Calculated properties

| Formula | Space group | System | Theory | Remark | Result |
|---|---|---|---|---|---|
| a-InGaZnO (In:Ga:Zn = 1:2:1) | - | Zn atom (bonded to 4 O at 1.88 to 2.06 Å), defect-free, melt-quenched sample 5 | r²SCAN | such values missed their lab check; a learned potential made the glass | quadrupole coupling C_Q of ⁶⁷Zn 30.4 MHz; field-gradient asymmetry η 0.40 |
| wet-etch step in which aqueous F⁻ breaks the Ta-O bond of the Ta2O5 cluster model TaO(OH)2-OTaO(OH)2 | - | 4 additional explicit water molecules, 1 M etchant, pathway in which the metal first binds the incoming group | LC-ωPBE-D3(BJ)/SMD//B3LYP-D4 | this method missed its lab check; the change with temperature is unreliable; the metal has fewer neighbors than in many solids, so may react far more easily than its film; the metal may hold too few waters; ωB97M-V's barriers on metals are below measured ones; forms with a further bridge, which can be much lower, were left out | log10 of the Eyring rate per bond in s⁻¹ (80 °C, 1 mol/L of etchant) 4.1 |
| As dangling bond (backed by two Ga and one As) with O in place of the As near the interface of Al2O3 on As-terminated GaAs(001) | - | 1.2 Å inside GaAs from interface 2, where its bottom As-terminated (001) surface meets Al2O3 | HSE | one site in one model; not checked against measurements | passivation reaction energy (negative if exothermic) exchanging atoms with O2 molecules and grey As (Fermi level at mid-gap of GaAs) -0.65 eV |
| hydroxylated ZnO(10-10) surface of wurtzite with 3.0 terminal OH, 3.0 bridging OH and 3.0 H2O molecules per nm² | - | Cl atom (in Cl3Si; bonded to Si; one of 3 alike) of the adsorbed product of the step O-H* + SiCl4 → O-SiCl3* + HCl, coverage = 0.75/nm2 | r2SCAN ΔSCF on r2SCAN+rVV10 geometries | not checked against measurements; the product may have lower forms | core-level Cl 2p3/2 binding-energy shift (relative to Cl bonded to Si in gaseous SiCl4) -1.89 eV; initial-state part of the Cl 2p3/2 shift (relative to Cl bonded to Si in gaseous SiCl4) -0.80 eV; final-state (screening) part of the Cl 2p3/2 shift (relative to Cl bonded to Si in gaseous SiCl4) -1.09 eV |
| a-InGaZnO (In:Ga:Zn = 5:1:6) | - | In atom (bonded to 6 O at 2.07 to 2.58 Å), defect-free, melt-quenched sample 6 | r²SCAN | such values missed their lab check, which had only other elements; a learned potential made the glass | quadrupole coupling C_Q of ¹¹⁵In 249 MHz; field-gradient asymmetry η 0.56 |
| monoclinic HfO2 | - | carbon atom occupying an oxygen lattice site neighboring a niobium atom occupying a hafnium lattice site, charge +2, spin 1/2, on the O site with 3 Hf at a mean 2.08 Å, about C1 symmetry, nucleus: O with 1 Nb at 1.99 Å and 2 Hf at 2.12 to 2.20 Å, 2.59 Å from the atom with the most spin | r2SCAN on HSE06 geometries | - | quadrupole coupling eQVzz/h of ¹⁷O -1.80 MHz; net spin on the atom (in its Voronoi cell) 0.067 electrons |
| w-AlN | - | cobalt atom occupying an aluminum lattice site, spin magnetic moments of 4 and 3 μB in charge states 0 and -1, respectively | HSE | from an extrapolated curve; such barriers missed their lab check, and real ones can be far lower | classical capture barrier from the configuration-coordinate curves (hole capture at charge -1) 0.78 eV |
| Mo2C | Pbcn | interstitial B, most stable site, B next to 6 Mo and 2 C | r²SCAN | rough, from a coarse k-mesh | relaxation volume 6.5 Å³ |
| hydroxylated α-cristobalite SiO2(101) (single silanols, 4.9 OH/nm²) | - | band of the O-H stretch of OH bonded to Hf (the 2nd highest in wavenumber of 3 such; one mode per cell) at the reacting site before the step Hf-O-H* + SiH(NMe2)3 → Hf-O-SiH(NMe2)2* + HNMe2 (earlier: HfCl4 binds at O-H and loses Cl as HCl, then H2O replaces the grafted group's Cl with OH, releasing HCl (three times)), 1.6 nm² surface cell | GGA-PBEsol | not checked against measurements | infrared intensity (per cell, field normal to the surface) 0.8 km/mol |
| BCl3 on the GaAs(100)-(2×2):As-S dimer surface | - | undissociated, 0.78 molecules/nm² | r2SCAN+rVV10 | not checked against measurements | adsorption energy (negative if bound) -0.64 eV |
| GaAs (space group F-43m) doped with Pb to 1.4×10²¹ cm⁻³ (6.25% substitution of Ga) | - | without spin-orbit coupling, periodic arrangement of neutral dopant atoms, undoped bulk r2SCAN cell dimensions | LAK on r2SCAN geometries | not checked against measurements; its carriers are neither clearly free nor bound | energy of the conduction valley at L relative to the band edge (undoped host) 0.276 eV |
| a-InGaZnO (In:Ga:Zn = 10:1:1) | - | nearest metal to an H on metal at an O vacancy holding one H (charge +1) | r2SCAN ΔSCF | not checked against measurements; a learned potential made the glass | scatter (1σ) of the core-level In 3d binding-energy shift (over 15 sites where that is In) 0.17 eV |